DFT results

We ran r²SCAN+rVV10//rev-vdW-DF2 on Ru(CH3CH(CH2)CH3)F4/RuAl(110) (Al/Ru-terminated) (remark: the same calculation in rev-vdW-DF2 missed its lab check; some starts fell apart, so it may be short-lived; the slab's lower magnetic state isn't used) and found that its formation energy taking Ru(s), CH4(g), HF(g) and H2(g) as the reference states is 0.95 eV.
We ran optB88-vdW//rev-vdW-DF2 on Rh(C2H4)(acac)(ads) on Rh(100) (acac: acetylacetonate) (remark: the same calculation in rev-vdW-DF2 missed its lab check) and found that its formation energy taking Rh(s), CH4(g), H2O(g) and H2(g) as the reference states is 5.03 eV.
We ran optB88-vdW//rev-vdW-DF2 on atomic H adsorbed on Ir(211) precovered with 9.1 CO per nm² (1.09 nm² cell) (remark: the same calculation in rev-vdW-DF2 missed its lab check on clean surfaces) and found that its E_form (ref. H2(g)) is -0.39 eV and its weakening of adsorption relative to the clean surface (positive if weaker) is 0.32 eV.
We ran rev-vdW-DF2 on surface-bound Si(CH3)2(OC(CF3)(CHC(CF3)(O))) on Cu(111) (remark: this method missed its lab check) and found that its formation energy relative to CH4(g), SiH4(g), H2O(g), HF(g) and H2(g) is 8.95 eV.
We ran r²SCAN+rVV10//rev-vdW-DF2 on HCO adsorbed on Ru(10-15) precovered with 5.9 C2H5 per nm² (1.35 nm² cell) (remark: the same calculation in rev-vdW-DF2 missed its lab check on clean surfaces; the layer rearranges into a higher form than its reference, and a lower one may exist; the layer has a lower arrangement that the search missed; the search may have missed a lower arrangement of the layer) and found that its reaction energy to form it from the gases CH4, H2O and H2 is 1.23 eV and its weakening of adsorption relative to the clean surface (positive if weaker) is 0.58 eV.
When Hf(NH3)I2 adsorbed on Hf/N-terminated HfN(100) is calculated with r²SCAN+rVV10//rev-vdW-DF2 (remark: the same calculation in rev-vdW-DF2 missed its lab check), the formation energy taking Hf(s), HI(g), NH3(g) and H2(g) as the reference states is -5.71 eV.
We ran optB88-vdW//rev-vdW-DF2 on Zr(cyclo[CCHCHCHCH]) adsorbed on Al-terminated D023-ZrAl3(110) (remark: the same calculation in rev-vdW-DF2 missed its lab check) and found that its formation energy (reference species: Zr(s), CH4(g), H2(g)) is 4.27 eV.
We ran rev-vdW-DF2 on Al/Rh-terminated RhAl(110) precovered with 5.9 Al(CH3) per nm², with a further Al(CH3) adsorbed (surface cell area 1.01 nm²) (remark: this method missed its lab check on clean surfaces) and found that its formation energy (reference species: Al(s), CH4(g), H2(g)) is -0.01 eV and its weakening of adsorption relative to the clean surface (positive if weaker) is 0.94 eV.
We ran HISS on an O vacancy near an interface of the ZrO2/SiO2/Si(001) stack (1.8 Å into the amorphous ZrO2 from interface 3, the second interface of SiO2 with ZrO2, at a site bonded to 3 Zr, Fermi level at the VBM of Si, against O2 molecules) (remark: one site in one model; not checked against measurements) and found that its formation energy of the +1 charge state is 5.43 eV and its formation energy of the 0 charge state is 6.88 eV.
When a vacant In site close to the coherent, pseudomorphic In0.5Ga0.5As/InP(001) interface (6.7 Å into the InP from interface 1, at a site bonded to 4 P, Fermi level at the VBM of In0.5Ga0.5As, against tetragonal In) is calculated with HSE06 (remark: one site in one model; the defect moves or rebonds away from this site; not converged with the cell's size; a hybrid's energy for a metal is a doubtful reference; not checked against measurements), the formation energy of the -1 charge state is 4.67 eV.
We ran HSE06 (relaxed in HSE06) on F_O in amorphous In-Ga-Zn-O (In:Ga:Zn = 1:1:2) (substituting an O whose pristine bonds were In 2.04 Å, Zn 2.07 Å, Zn 2.10 Å, In 2.17 Å, EF = E_CBM, chemical potentials from ½F2 and ½O2) (remark: a learned potential made the glass; not checked against measurements; one site in one model) and found that its energy required to form the defect in charge state +1 is -1.18 eV.
We ran HISS on an O vacancy near the interface of amorphous HfO2 on amorphous Al2O3 (5.0 Å into the amorphous Al2O3 from interface 1, at a site bonded to 3 Al, Fermi level at the VBM of amorphous HfO2, against O2 molecules) (remark: one site in one model; not converged with the cell's size; not checked against measurements) and found that its formation energy of the 0 charge state is 7.24 eV.
We ran rev-vdW-DF2 on CHCHNH2 adsorbate on Ni2Al3(10-11), Al-terminated (remark: this method missed its lab check) and found that its reaction energy to form it from the gases CH4, NH3 and H2 is 1.10 eV.
We ran RPBE//rev-vdW-DF2 on atomic H adsorbed on Mo(110) precovered with 3.6 PF3 per nm² (1.12 nm² cell) (remark: the same calculation in rev-vdW-DF2 missed its lab check on clean surfaces) and found that its E_form (ref. H2(g)) is -0.56 eV and its weakening of adsorption relative to the clean surface (positive if weaker) is 0.02 eV.
When SiH3SiH2SiH2 adsorbed on Si-terminated tetragonal MoSi2(112) precovered with 1.8 C6H6 per nm² (surface cell area 1.65 nm²) is calculated with r²SCAN+rVV10//rev-vdW-DF2 (remark: the same calculation in rev-vdW-DF2 missed its lab check on clean surfaces; an adsorbed state may be short-lived), the E_f (vs. SiH4(g), H2(g)) is -0.78 eV.
We ran rev-vdW-DF2 on Al(C2H5)Cp adsorbed on Al-terminated NiAl(100) (remark: this method missed its lab check; an adsorbate's ring lies on the surface, and has nearly left its metal) and found that its formation energy (reference species: Al(s), CH4(g), H2(g)) is 4.98 eV.
We ran optB88-vdW//rev-vdW-DF2 on SiHI2 on Ni-terminated δ-Ni2Si(100) (b < a < c setting) with 2.9 PF3 nm⁻² preadsorbed (surface cell area 1.05 nm²) (remark: the same calculation in rev-vdW-DF2 missed its lab check on clean surfaces; the layer rearranges into a higher form than its reference, and a lower one may exist) and found that its reaction energy to form it from the gases HI, SiH4 and H2 is -3.56 eV.
We ran r²SCAN+rVV10//rev-vdW-DF2 on CH3CH(CH2)NCCH3 on Co/Si-terminated CoSi2(110) (remark: the same calculation in rev-vdW-DF2 missed its lab check) and found that its reaction energy to form it from the gases CH4, NH3 and H2 is 3.93 eV.
We ran r2SCAN on O-vacancy defect near the interface of an amorphous La2O3 film on amorphous SiO2 (a-La2O3, 1.8 Å from interface 1, 4-La-bonded site, EF at a-La2O3 VBM, chemical potential from the O2 molecule) (remark: one site in one model; a nearby site is lower; a lower state of another sort isn't counted; not checked against measurements) and found that its formation energy of the +1 charge state is 3.14 eV.
When the SiF2I adsorbate on the Si termination of HfSi(210) (axis convention b < c < a) is calculated with RPBE//rev-vdW-DF2 (remark: the same calculation in rev-vdW-DF2 missed its lab check), the E_f (vs. HF(g), SiH4(g), HI(g), H2(g)) is -3.63 eV.
When Pt(CH3)F5/Pt(111) is calculated with rev-vdW-DF2 (remark: this method missed its lab check), the formation energy taking Pt(s), CH4(g), HF(g) and H2(g) as the reference states is 4.40 eV.
When H/Al3Sc(111) (Al/Sc termination, Sc precoverage 6.9 nm⁻²) (surface cell area 1.16 nm²) is calculated with rev-vdW-DF2 (remark: this method missed its lab check on clean surfaces; the program warned about an electronic state), the E_form (ref. H2(g)) is -1.13 eV and the weakening of adsorption relative to the clean surface (positive if weaker) is -0.69 eV.